Calculations on MoInO (space group P-3) with r2SCAN meta-GGA yield a V/N of 17.4 Å^3/atom.